{"compound": "IGZO", "space_group": "R3m", "system": "Mg substitutional on In, ordered model, charge +1, no free-carrier scattering, 1e20 defects/cm³, 300 K, relaxation-time approximation", "method": "r2SCAN + T-matrix and Boltzmann transport", "remark": "this method missed its lab check on dopants that give free carriers; the defect's scattering is probably a little low; the real, disordered material conducts heat much less well", "frequency up to which the spectral thermal conductivity integrates to 50% of κ_lat [THz]": 1.3, "phonon MFP at 50% thermal conductivity accumulation [nm]": 230}
{"compound": "a-HfO2 functionalized with OH at 6.7 groups/nm²", "system": "surface O atom (bonded to H and Hf, and to Hf of the adsorbate; donating an H bond to O; level with the adsorbate-free surface's top heavy atom) beside intact adsorbed Hf(NMe2)4, coverage 0.84 per nm²", "method": "r2SCAN+rVV10", "remark": "one small patch, and a learned potential made the glass; at best metastable, as a reacted form is lower; a bond of the surface opens", "O–H bond length [Å]": 1.00, "O–Hf bond length [Å]": 2.08, "d(O–Hf_ads) [Å]": 2.14, "H···O distance of the donated hydrogen bond [Å]": 1.58}
{"compound": "CH3N(CH3)CH2C(CH3)O* on Ni/Si-terminated NiSi(111)", "method": "r2SCAN+rVV10//rev-vdW-DF2", "remark": "the same calculation in rev-vdW-DF2 missed its lab check on binding energies", "Gibbs free energy change on adsorption (harmonic) at 200 °C and 10 Pa [eV]": -1.47, "Gibbs free energy change on adsorption (harmonic) at 300 °C and 10 Pa [eV]": -1.13, "Gibbs free energy change on adsorption (harmonic) at 400 °C and 10 Pa [eV]": -0.80}
{"compound": "CuAl", "space_group": "C2/m", "system": "Cu lattice sites left vacant at random, 3.0 per 100 lattice sites, or 6% of the Cu sites", "method": "PBEsol", "closest Cu···Cu contact [Å]": 2.50, "smallest separation between any copper atom and its nearest aluminum neighbour [Å]": 2.35, "closest Al···Al contact [Å]": 2.72}
{"compound": "polar orthorhombic (Pca21) HfO2 with Al on 6.25% of the cation sites, Ti on 3.12% of the cation sites and compensating vacancies on 1.56% of the O sites", "system": "stress-free, one quasi-random Hf29Al2TiO63 cell", "method": "r2SCAN+rVV10", "effective coordination number (ECN) of Al": 5.1, "mean bond length around Al [Å]": 1.913, "effective coordination number (ECN) of Hf": 6.6, "mean bond length around Hf [Å]": 2.122, "effective coordination number (ECN) of Ti": 5.5, "mean bond length around Ti [Å]": 1.951}
{"compound": "SiO2 (amorphous, OH surface density 4.1/nm²)", "system": "etch step (*O)2SiF2 + CF4(g) → (*O)SiF3 + *OCF3 (CF4 breaking the Si-O back bond; once the site has reacted with 1 HF), at the Si that starts bonded to F at 1.57, F at 1.58, O at 1.60 and O at 1.61 Å, whose 1.61 Å bond breaks, 1.45 nm² cell", "method": "transition-state theory on rev-vdW-DF2//r2SCAN+rVV10", "remark": "r2SCAN+rVV10 missed its lab check on barriers; one patch of a glass that a learned potential made; one site of one small amorphous model; the surface is metastable, as it has a lower form", "log10 of the forward rate per vacant site (s⁻¹) from the gas at a reactant partial pressure of 1 Torr and 25 °C": -42.6, "log10 of the forward rate per vacant site (s⁻¹) from the gas at a reactant partial pressure of 1 Torr and 250 °C": -23.6, "log10 of the forward rate per vacant site (s⁻¹) from the gas at a reactant partial pressure of 1 Torr and 600 °C": -13.3, "log₁₀[k(25 °C)/s⁻¹] for reaction from the adsorbed complex": -35.3, "log₁₀[k(250 °C)/s⁻¹] for reaction from the adsorbed complex": -15.2}
{"compound": "ZnMe2 adsorbed on bare Mo(110)", "system": "coverage 0.89 per nm², reacted: split into ZnCH3 (on Mo) and CH3 (on Mo), 1 Zn-C bond opened", "method": "vdW-DF2", "remark": "the same calculation in r2SCAN+rVV10 missed its lab check; other products may be lower", "energy change on reactive adsorption of the gas-phase molecule (negative if exothermic) [eV]": -1.45}
{"compound": "interstitial H in a non-crystalline In-Ga-Zn mixed oxide (In:Ga:Zn = 10:1:1 by moles of metal)", "system": "charge -1, as a hydroxyl whose O is bonded to In at 2.17 Å, In at 2.27 Å, Zn at 2.34 Å, with the next O 1.72 Å from H", "method": "r²SCAN", "remark": "a learned potential made the glass; this method's wavenumbers just missed their lab check", "calculated harmonic O-H stretch frequency [cm^-1]": 3240, "r(O–H) [Å]": 0.986, "QB(H) [e]": 0.60}
{"compound": "gas-phase reaction HfCp2Cl2 + cyclo[CH2SiH2CH2SiH2] → Hf(CH2SiH2CH2SiH2Cl)Cp2Cl", "system": "second reactant: a molecular model of a carbosilane ring of two Si; surface modeled: a low-k organosilicate", "method": "ωB97X-D3(BJ)", "reaction entropy ΔSr (298 K, 1 bar) [J/(mol K)]": -174.5, "zero-point energy correction to the reaction enthalpy [kJ mol⁻¹]": 5.9}
{"compound": "diamond cubic elemental silicon", "space_group": "Fd-3m", "system": "Zn-F pair (Zn_Si–F_i), charge +1, spin 1, about Cs symmetry, nucleus: F with 1 Si at 1.64 Å and 1 Zn at 2.09 Å, part of the defect, 3.1 Å from the atom with the most spin", "method": "PBEsol on HSE06 geometries", "remark": "the ground state is unsure; not fully relaxed; sensitive to the k-mesh", "integrated spin magnetization in the atom's Voronoi volume [electrons]": 0.018}
{"compound": "ZrO2:(Ga,F) in the polar Pca2₁ phase, 12.5% cation-site Ga and 6.25% anion-site F", "system": "stress-free, one quasi-random Zr28Ga4O60F4 cell, single domain, axis 1 the long one and 3 along the polarization as counted from fluorite", "method": "r²SCAN", "remark": "not checked against measurements", "e31 [C/m²]": -2.21, "e32 [C/m²]": -2.02, "e15 [C/m²]": -0.18, "e24 [C/m²]": 0.83}
{"compound": "first intermediate in the aqueous oxidation of the Si-P bond of SiH2(OH)-PH2 (a cluster model of phosphorus-doped silicon) by peracetic acid", "system": "3 further explicit waters, etchant at 1 mol/L, multistep oxidation; at this point: with the bond whole after the oxidant has split", "method": "ωB97M-V/SMD//B3LYP-D4", "Wiberg bond index of the Si–P bond to the leaving group": 0.80, "intrinsic atomic orbital partial charge on the central silicon atom [e]": 1.02, "IAO atomic charge on the departing P atom [e]": 0.93}
{"compound": "Co(CH2CHCH2)(CO)* on Co/Si-terminated CoSi2(110)", "method": "rev-vdW-DF2", "carbon–oxygen bond length in the adsorbate [Å]": 1.16}
{"compound": "polar orthorhombic (Pca21) Hf0.5Zr0.5O2 with Mg on 3.12% of the cation sites and compensating vacancies on 1.56% of the O sites", "system": "clamped to the polar phase's (111) plane at -2% biaxial strain, in its own lowest orientation, one quasi-random Zr16Hf15MgO63 cell", "method": "LDA", "remark": "not checked against measurements", "total energy difference with respect to the Pca2_1 ferroelectric film [meV per formula unit]": 0.0}
{"compound": "bare Ru(0001)", "system": "reaction Hf(MeCp)2Me(OMe) → C14H19HfO* + H* (by C-H scission; Hf(MeCp)2Me(OMe) = methoxo(methyl)bis(methylcyclopentadienyl)hafnium) at a full inhibitor layer of acetylacetone (enol) (bound by Hacac → C5H7O2* + ½ H2; 2.5 per nm²), less one molecule per cell,, 1.57 nm² cell", "method": "r2SCAN+rVV10", "remark": "not checked against measurements", "apparent barrier (transition state vs. separated reactants) [eV]": -0.22, "transition-state energy relative to the adsorbed state [eV]": 1.07, "change in transition-state energy on inhibition, inhibited minus uninhibited, most favourable site on each surface [eV]": 2.10, "final-state energy with products adsorbed, relative to reactants at infinite separation [eV]": -0.87}
{"compound": "AlH2(CH3)* → AlH(CH3)* + H* on Al/Ni-terminated NiAl(110)", "method": "r2SCAN+rVV10//rev-vdW-DF2", "remark": "the same calculation in rev-vdW-DF2 missed its lab check; the top lies below the separated reactants or products", "Ea from the adsorbed reactant [eV]": -0.04, "ETS − E(gas-phase reactant) [eV]": -2.60}
{"compound": "adsorbate-free Cu(111) surface", "system": "ordered monolayer of the sulfonic acid C6H6O3S (R-SO3H → RSO3* + ½ H2, R = phenyl), 4.55 molecules per nm², 2 per cell", "method": "rev-vdW-DF2", "remark": "this kind of calculation missed its lab check; such changes were mostly too negative", "ΔΦ [eV]": -2.24}
{"compound": "hydroxylated wurtzite ZnO(0001) with 5.6×10¹⁴ cm⁻² bridging OH groups", "system": "reaction O-H* + SiH2Cl2 → O-SiH2Cl* + HCl (first ligand exchange), 1.08 nm² cell", "method": "HSE06-D3(BJ)//r2SCAN+rVV10", "remark": "r2SCAN+rVV10 missed its lab check on barriers; a more strongly bound state lies off this path; the polar slab has an unscreened field; the products lie above the transition state; the saddle covers only part of the step", "forward reaction barrier from the adsorbed state [eV]": 0.38}
{"compound": "a-In–Ga–Zn–O with cation ratio In:Ga:Zn = 2:1:2", "system": "H atom (neighbours Ga at 1.69 Å (which has 4 O), In at 1.94 Å (6 O); nearest O at 2.27 and 2.54 Å) at interstitial H (charge -1; as H on metal; nearest metals Ga at 1.7 Å, In at 1.9 Å, In at 3.0 Å, Ga at 3.0 Å and In at 3.2 Å)", "method": "r²SCAN", "remark": "such values missed their lab check, which had only other elements; a learned potential made the glass; usually not the lowest form at this charge", "²H quadrupole coupling constant C_Q [MHz]": 0.050, "electric field gradient asymmetry parameter": 0.59}
{"compound": "free-standing β-Ga2O3 (001) slab (C2/m phase) with 6 cation layers", "system": "indexed on a 12.2 × 3.0 × 5.8 Å cell, 2×1 cell, with 2 × (O replaced by 2 F) on each face per 37 Å² cell", "method": "r2SCAN+rVV10", "remark": "not checked against measurements", "average bond length d_avg of surface O coordinated to 4 metal atoms [Å]": 2.01, "mean Bader charge of 4-coordinate oxygen at the surface [e]": -1.31}
{"compound": "the gas-phase reaction Ge(acac)2 + H2O → Ge(OH)(acac) + Hacac", "system": "acac: acetylacetonato", "method": "PBE0-D3(BJ)", "remark": "not checked against measurements", "ΔH(298 K) of reaction [kJ mol⁻¹]": -0.8, "ΔrS(298 K, 1 bar) [J/(mol K)]": 46}
{"compound": "pseudomorphic Cu_2ML/Rh(111) surface", "method": "r2SCAN+rVV10", "remark": "the slab's magnetism may be an artefact; the added element's arrangement is assumed", "vacuum work function [eV]": 4.6}
{"compound": "a-In–Ga–Zn–O with cation ratio In:Ga:Zn = 1:2:1", "system": "O atom (bonded to 1 In, 1 Ga and 1 Zn; 3.61 Å from the defect) at an O vacancy holding two H (charge 0; as two H on metals; the missing O was bonded to 3 In; nearest metals In at 2.1 Å, In at 2.1 Å, In at 2.1 Å, Ga at 3.2 Å and Zn at 3.7 Å)", "method": "LAK on r2SCAN geometries", "remark": "such values missed their lab check; a learned potential made the glass; the sign means little, as η is near 1", "¹⁷O quadrupolar coupling constant C_Q [MHz]": 3.87}
{"compound": "alpha-aluminium oxide", "system": "Mn substitutional on Al, charge +1, 3 unpaired electrons, no free-carrier scattering, 1e20 defects/cm³, averaged over directions", "method": "r2SCAN + T-matrix and Boltzmann transport", "remark": "this method missed its lab check on dopants that give free carriers; the defect's scattering is probably a little low; leaves out scattering by the defect's spin or reorientation", "phonon thermal conductivity kph at room temperature for a Casimir length of 20 nm [W/(m K)]": 12.4, "phonon thermal conductivity kph at room temperature for a Casimir length of 100 nm [W/(m K)]": 20.6, "phonon thermal conductivity kph at room temperature for a Casimir length of 1000 nm [W/(m K)]": 30.5}
{"compound": "cation-codoped polar orthorhombic HfO2 containing Gd (3.12% of cation sites) and Nb (3.12% of cation sites)", "system": "stress-free, one quasi-random Hf30GdNbO64 cell", "method": "r²SCAN", "remark": "not checked against measurements; 4f levels left out", "calculated bandgap (counting any defect levels) [eV]": 3.5}
{"compound": "orthorhombic Hf0.5Zr0.5O2(100) film on an amorphous SiO2 substrate", "system": "Hf atom (bonded to 6 O at 2.05 to 2.10 Å; 2.3 Å from the defect's centre; 4.2 Å into the orthorhombic Hf0.5Zr0.5O2 from the interface) at an O vacancy (charge +2; 3.0 Å into the orthorhombic Hf0.5Zr0.5O2 from the interface) in a stack", "method": "r2SCAN ΔSCF on HSE06 geometries", "remark": "atoms' shifts narrowly missed their lab check; one small model of the interface; the alloy is an ordered stand-in; the frozen core made Hf's shifts 21% too large in test molecules", "ΔEB(Hf 4f) relative to the same atom in the defect-free system [eV]": 0.44}
{"compound": "PhSH adsorbed on amorphous Si3N4 with 4.3 NH2 and 4.3 NH per nm²", "system": "coverage 0.86 per nm², intact", "method": "r2SCAN+rVV10", "remark": "one small patch, and a learned potential made the glass; the surface is metastable, as it has a lower form", "adsorbate charge state from Bader charge analysis (net charge, electron gain negative) [e]": -0.07, "adsorption-induced change in vacuum level, ΔE_vac [eV]": 0.29}
{"compound": "gaseous MoCpH2", "system": "name: (cyclopentadienyl)dihydridomolybdenum", "method": "r2SCAN-D4//ωB97X-D3(BJ)", "remark": "not checked against measurements", "ionization energy without geometry relaxation [eV]": 7.76, "adiabatic IE with rearrangement upon ionization [eV]": 6.75, "vertical electron affinity [eV]": 0.83, "AEA [eV]": 1.13, "anion VDE [eV]": 1.29}
{"compound": "reactant complex of the gas-phase abstraction MoHCp(CO)3 + H → MoCp(CO)3 + H2", "system": "doublet", "method": "PW6B95-D3(BJ)//ωB97X-D3(BJ)", "remark": "not checked against measurements", "enthalpy relative to the separated reactants at 298 K [kJ mol⁻¹]": -1.1}
{"compound": "wurtzite Al0.833Sc0.083Ga0.083N, 180° domain wall, (11-20) wall plane", "system": "the armchair inversion boundary, one random arrangement of 240 sites", "method": "HSE06 on r2SCAN+rVV10 geometries", "remark": "not checked against measurements", "γDW [mJ/m²]": 271, "mean ΔEDW,mig (flat wall, single step) [mJ/m²]": 293}
{"compound": "amorphous In-Ga-Zn oxide (In:Ga:Zn = 1:4:1)", "system": "Ga atom (bonded to 4 O at 1.83 to 1.89 Å) (the 2nd highest in coupling of 3 such), defect-free, quenched sample 2", "method": "LAK on r2SCAN geometries", "remark": "such values missed their lab check; a learned potential made the glass", "nuclear quadrupole coupling constant C_Q of ⁷¹Ga [MHz]": 13.4}
{"compound": "ZB gallium monoarsenide", "system": "P substitutional on Ga, charge +1, spin 1/2, about C3v symmetry, nucleus: As with 4 Ga at 2.45 Å, 7.99 Å from the atom with the most spin, mean of 6 alike", "method": "HSE06", "remark": "rough, as it's sensitive to the k-mesh; the isotropic part lacks core polarization; in a test radical the isotropic part was over 25% off the all-electron value", "isotropic part of the ⁷⁵As hyperfine interaction [MHz]": 18.9, "b(⁷⁵As) (anisotropic hf term, A∥ = a + 2b) [MHz]": 0.47}